Calculated properties

## Ca2Zr7O16 (space group R-3)
r²SCAN results
mass per unit volume: 5.21 g/cm3
formation energy ΔEcp relative to the most competing phases: -4 meV atom⁻¹
cohesion energy: 7.26 eV per atom